Relaxed structures from a DFT study of an O vacancy near the interface of SiO2 on relaxed Si0.75Ge0.25(001)

They can include metastable forms and reference structures, such as a clean host or a free molecule. Learned potentials proposed many of the starting structures, and made any amorphous part.

A periodic cell (Ge48H8O143Si224), relaxed in HSE06:
423
Lattice="10.9898 10.9898 0 -10.9898 10.9898 0 0.0872 0.6446 30.3031" pbc="T T T"
O -0.382 5.271 0.146
H -8.261 8.341 0.061
H 2.721 8.339 0.054
O -0.369 16.259 0.153
O -0.066 0.365 0.333
O -0.08 11.348 0.332
O -5.689 9.119 0.431
O 5.291 9.117 0.439
O -7.465 10.94 0.401
O 3.512 10.938 0.414
Ge -4.382 12.195 0.546
Ge 6.601 12.193 0.546
Ge 1.714 7.314 0.562
Ge 1.72 18.307 0.569
Si 4.686 4.714 0.733
Si 4.685 15.711 0.722
Si 0.965 1.534 0.834
Si -4.419 6.268 0.756
Si -1.13 10.186 0.809
Si 9.869 10.195 0.803
Si 0.951 12.518 0.83
Si -4.423 17.259 0.76
Si -1.495 4.371 0.906
Si -1.491 15.366 0.908
Si -5.223 8.237 1.739
Si 5.763 8.236 1.745
Si -8.247 11.389 1.805
Si 2.728 11.391 1.813
Si 2.866 5.698 1.908
Si 0.102 8.492 1.945
Si -5.398 13.895 1.947
Si 5.584 13.897 1.94
Si 2.869 16.688 1.911
Si 0.104 19.487 1.945
Si -2.791 11.2 2.066
Si 8.201 11.202 2.058
Si -0.161 2.971 2.186
Si -0.164 13.96 2.187
Si -2.783 5.66 2.282
Si -2.782 16.654 2.283
Si -6.788 7.113 3.242
Si 4.197 7.113 3.241
Si -9.448 9.828 3.242
Si 1.535 9.825 3.244
Si 1.441 4.33 3.278
Si -1.31 7.15 3.339
Si -4.044 9.665 3.284
Si 6.947 9.668 3.281
Si -6.848 12.604 3.272
Si 4.136 12.607 3.271
Si 1.441 15.318 3.278
Si -1.309 18.144 3.339
Si -1.466 1.562 3.482
Si -4.068 4.152 3.471
Si -1.466 12.551 3.486
Si -4.063 15.144 3.474
Ge -5.486 11.108 4.607
Ge 5.503 11.111 4.603
Si 2.797 2.968 4.67
Ge -5.486 5.654 4.683
Ge 0.051 5.695 4.678
Ge 5.501 5.655 4.679
Si -2.656 8.449 4.742
Si -8.135 8.462 4.654
Si 2.852 8.461 4.654
Si 8.332 8.454 4.74
Ge -10.923 11.137 4.666
Ge 0.066 11.134 4.669
Si 2.797 13.958 4.673
Ge 0.051 16.686 4.677
Si -2.719 2.908 4.889
Si -2.717 13.899 4.893
Ge 1.438 1.58 6.078
Si -1.31 4.315 6.126
Si 4.13 4.301 6.097
Ge -4.041 7.035 6.093
Ge 1.46 7.095 6.073
Si -6.827 9.789 6.08
Si -1.303 9.788 6.117
Si 4.163 9.789 6.077
Ge -4.12 12.474 6.141
Ge 6.869 12.474 6.138
Ge 1.439 12.566 6.079
Si -1.308 15.306 6.128
Si 4.132 15.288 6.1
Ge -4.047 18.029 6.086
Ge 1.46 18.085 6.072
Si -1.304 20.782 6.114
Si -5.451 8.437 7.443
Si 5.536 8.439 7.443
Si 0.05 2.946 7.471
Si -2.671 5.658 7.496
Si 2.798 5.675 7.466
Si 0.053 8.433 7.486
Si -2.67 11.135 7.486
Si 8.318 11.137 7.487
Si -8.175 11.159 7.457
Si 2.817 11.154 7.458
Si -5.492 13.918 7.469
Si 0.053 13.932 7.471
Si 5.499 13.914 7.473
Si -2.679 16.652 7.486
Si 2.798 16.663 7.465
Si 0.05 19.425 7.481
Si -1.327 1.57 8.81
Si 1.438 4.29 8.812
Si -6.827 7.068 8.792
Si -1.327 7.061 8.835
Si 4.163 7.069 8.795
Si -9.538 9.784 8.82
Si -4.052 9.766 8.806
Si 1.458 9.779 8.826
Si 6.934 9.768 8.806
Si 4.145 12.548 8.829
Si -6.847 12.558 8.826
Si -1.323 12.554 8.811
Si 6.936 15.249 8.811
Si -4.056 15.253 8.806
Si 1.442 15.275 8.811
Si -1.339 18.054 8.824
Si -2.671 2.92 10.191
Ge 0.042 5.641 10.203
Si -8.167 8.422 10.187
Si -2.703 8.428 10.18
Si 2.829 8.418 10.2
Ge -5.438 11.162 10.18
Ge 0.059 11.161 10.197
Ge 5.552 11.156 10.194
Si -8.186 13.94 10.185
Si -2.671 13.913 10.179
Si 2.808 13.931 10.185
Ge -5.464 16.648 10.165
Ge 0.025 16.626 10.179
Ge 5.527 16.646 10.162
Si -2.709 19.42 10.179
Ge 0.055 22.158 10.194
Si -1.345 9.767 11.547
Si -1.357 20.77 11.541
Si -1.341 4.264 11.597
Ge 1.472 7.015 11.613
Ge -4.075 7.057 11.585
Si -6.81 9.78 11.565
Si 4.189 9.765 11.586
Ge -9.536 12.588 11.617
Ge -4.029 12.562 11.608
Ge 1.461 12.578 11.62
Ge 6.958 12.557 11.625
Si -1.337 15.248 11.588
Si -6.839 15.283 11.57
Si 4.157 15.276 11.566
Ge -4.073 18.043 11.59
Ge 1.444 18.007 11.575
Si -2.706 5.642 12.936
Si -0.003 8.387 12.892
Si -8.122 11.168 12.935
Si 2.875 11.16 12.946
Si -5.446 13.983 12.936
Si -2.696 16.626 12.929
Si -0.011 19.387 12.866
Si 0.047 2.967 13.006
Si 2.837 5.602 13.03
Si -5.487 8.421 12.969
Si 5.516 8.404 12.999
Si -2.645 11.133 12.959
Si 8.341 11.126 12.982
Si 0.047 13.947 13.001
Si 5.553 13.991 12.954
Si 2.795 16.585 12.974
Si 1.407 9.757 14.139
Si 1.386 20.764 14.117
Si -1.33 6.973 14.273
Si -4.012 9.731 14.275
Si 6.991 9.699 14.31
Si -6.733 12.577 14.283
Si -1.315 12.554 14.315
Si 4.267 12.571 14.289
Si 9.66 12.578 14.32
Si -4.105 15.357 14.323
Si -1.317 17.969 14.251
Si 4.075 18.04 14.29
Si 1.448 4.264 14.427
Si 4.151 7.026 14.387
Si 1.455 15.242 14.412
Si 6.875 15.387 14.352
Si 2.638 19.407 15.548
Si -2.648 8.362 15.634
Si 2.664 8.405 15.585
Ge 0.105 11.12 15.619
Ge -5.308 11.163 15.644
Ge 5.692 11.154 15.649
Si -2.719 13.966 15.584
Si 8.283 13.997 15.623
Ge 0.087 22.119 15.601
Si -8.156 13.807 15.728
Si 2.841 13.803 15.729
Si -2.637 19.297 15.667
Ge 0.056 5.712 15.804
Ge 0.071 16.711 15.764
Ge 5.457 16.806 15.775
Ge -5.403 16.745 15.867
Ge -7.243 10.142 16.684
Ge 3.765 10.145 16.71
Si -0.868 9.332 16.828
Si -8.976 11.806 16.814
Si 2.03 11.806 16.836
Si -0.867 20.326 16.816
Si 0.869 18.682 16.946
Si 0.871 7.689 16.962
Si -3.888 12.566 17.006
Si 7.097 12.573 16.999
Si -4.106 7.247 17.121
Si -6.786 15.199 17.073
Ge -1.362 15.223 17.087
Si 4.175 15.241 17.064
Ge -1.247 4.125 17.17
Si -3.88 18.074 17.294
H -0.246 3.057 17.627
H -0.448 14.193 17.765
O -2.646 11.959 17.917
O 8.327 11.983 17.941
O -3.465 6.111 18.083
H -7.06 9.732 18.136
O 3.204 16.062 18.148
O 3.277 5.06 18.176
O -4.678 8.389 18.164
H 3.978 9.747 18.162
Si 5.446 13.636 18.244
O 6.402 8.236 18.267
Si -5.559 13.582 18.27
O -1.269 9.768 18.372
O -1.254 20.786 18.357
O -9.176 11.67 18.475
O 1.838 11.676 18.498
O 1.085 7.587 18.614
O 4.308 12.523 18.648
O 1.082 18.567 18.597
O -6.675 12.439 18.652
Si -2.469 16.669 18.666
Si -2.279 5.405 18.915
Si -2.159 10.928 19.057
Si 8.836 10.938 19.058
O 0.846 5.097 19.262
O 0.781 16.097 19.275
O -1.316 17.642 19.316
O 2.246 2.957 19.362
Si 2.342 4.532 19.39
O -1.255 6.563 19.431
Si -8.114 12.482 19.39
Si 2.879 12.53 19.401
O 2.187 13.967 19.372
Si 2.286 15.545 19.381
Si 0.344 6.587 19.647
Si -4.54 9.053 19.634
Si 0.272 17.595 19.612
Si 6.498 9.013 19.68
O -3.514 10.291 19.666
O 7.491 10.274 19.659
O -5.031 14.118 19.707
O 6.072 14.126 19.653
O -3.157 15.907 19.945
O -2.954 4.738 20.234
O 5.034 9.542 20.158
O -5.99 9.582 20.156
O -1.28 11.681 20.203
O 9.712 11.68 20.216
O -4.019 7.977 20.74
Si 6.589 15.194 20.725
Si -4.458 15.27 20.659
O 2.896 4.94 20.841
O 7.032 7.994 20.827
O 2.897 15.953 20.808
O -5.554 16.436 20.829
O 5.484 16.366 20.831
O 3.716 7.413 20.9
O -7.886 12.05 20.913
O 3.159 12.109 20.924
O 3.78 18.38 20.871
O 0.729 6.88 21.181
O 0.62 17.885 21.158
Si 4.02 5.918 21.414
Si -6.799 8.866 21.372
Si 4.188 8.877 21.376
Si 4.065 16.88 21.386
Si -0.703 11.332 21.678
Si 10.251 11.299 21.698
O -8.112 9.662 21.84
O 2.893 9.712 21.817
O -1.005 9.77 21.908
O 0.882 11.516 21.903
O -1.087 20.728 21.888
O -10.142 11.446 21.962
Si -8.555 11.201 22.105
Si 2.459 11.25 22.091
O 6.749 14.431 22.126
O -4.176 14.557 22.079
Si -4.262 8.033 22.345
Si 6.72 8.042 22.415
O -5.729 8.69 22.594
O 5.245 8.697 22.611
Si 0.4 6.642 22.74
Si 0.369 17.621 22.727
O -1.475 12.2 22.789
O 9.468 12.16 22.811
O -4.14 6.543 22.927
O 3.97 5.862 23.019
O 3.997 16.826 22.994
O -4.169 17.535 22.974
O -0.088 5.156 23.149
O -0.912 7.492 23.079
O -3.171 8.942 23.09
O -0.131 16.136 23.137
O -0.915 18.485 23.144
Si -1.566 8.938 23.156
O 7.799 8.929 23.205
Si -1.582 19.926 23.186
O 1.7 7.013 23.64
O -7.991 11.614 23.559
O 2.979 11.626 23.57
O -5.957 13.208 23.646
Si -4.627 14.11 23.569
Si 6.347 14.081 23.642
O 1.708 17.956 23.582
O 4.998 13.221 23.736
Si -1.915 12.847 24.197
Si 9.059 12.838 24.216
O -3.474 13.185 24.175
Si 3.056 17.311 24.219
Si 3.048 6.352 24.257
O 7.493 13.15 24.257
O -1.097 3.193 24.396
Si -3.967 5.879 24.391
O -4.823 15.462 24.445
Si -3.989 16.85 24.424
Si -0.976 4.781 24.455
O -1.068 14.173 24.457
O 6.2 15.476 24.455
Si -0.985 15.767 24.467
O -2.412 5.512 24.557
O -1.145 9.5 24.575
Si -7.016 12.41 24.576
Si 3.934 12.398 24.623
O -2.437 16.463 24.577
O -1.096 20.556 24.552
O 2.741 16.031 25.134
O 3.851 18.388 25.128
O 2.739 5.071 25.168
O 3.857 7.42 25.159
O -7.904 13.49 25.372
O 3.035 13.459 25.43
O -4.539 6.948 25.472
O 6.441 6.917 25.524
O -1.686 11.874 25.454
O 9.35 11.91 25.494
O 4.645 11.441 25.731
O -6.317 11.467 25.709
O -0.188 5.19 25.796
Si -0.974 10.484 25.801
O -0.189 16.218 25.791
Si -0.936 21.498 25.809
O 0.616 10.677 26.002
O 0.653 21.678 26.009
Si 3.157 3.89 26.168
Si -5.898 7.534 26.169
Si 5.088 7.529 26.212
Si 3.139 14.876 26.175
O -5.788 9.08 26.633
O 5.197 9.073 26.681
O -6.397 15.098 26.87
O 4.581 15.098 26.864
Si -6.496 10.492 27.009
Si 4.467 10.479 27.037
O -1.623 9.842 27.136
O -1.588 20.824 27.127
O -8.079 10.284 27.257
O 2.879 10.278 27.266
O 2.153 3.861 27.405
Si -0.431 5.124 27.38
Si -9.559 10.863 27.409
Si 1.4 10.869 27.399
O 2.141 14.879 27.417
Si -0.434 16.137 27.376
O 4.828 6.633 27.533
O 4.85 17.628 27.494
O -1.922 5.646 27.74
O -1.924 16.658 27.74
O -9.639 12.411 27.793
O 1.325 12.424 27.763
O -0.294 14.612 27.948
O -0.281 3.604 27.96
O 0.659 6.131 28.047
Si -5.87 16.102 28.017
Si 5.121 16.11 27.999
O 0.659 17.136 28.049
O -4.302 15.738 28.143
O 6.684 15.731 28.135
Si 1.155 13.937 28.249
Si 1.172 2.938 28.259
O -5.93 11.081 28.432
O 5.031 11.084 28.449
O 0.606 10.019 28.521
O 0.636 20.989 28.52
Si -0.948 9.535 28.569
Si -0.926 20.524 28.567
Si -3.056 5.442 28.865
Si -3.054 16.445 28.868
O -0.901 7.985 28.959
O -0.899 18.98 28.98
Si 0.301 6.973 29.387
Si 0.307 17.967 29.396
O -3.616 6.821 29.546
O -6.565 15.931 29.468
O 4.423 15.96 29.452
H -3.571 13.385 29.627
H 7.401 13.378 29.619
O -3.618 17.82 29.551
O -1.753 10.314 29.725
O 9.257 10.333 29.709
O 1.546 3.013 29.82
O 1.528 13.991 29.811
O -2.446 4.487 30.041
O -2.44 15.487 30.039
Si -5.916 11.212 30.075
Si 5.06 11.212 30.089
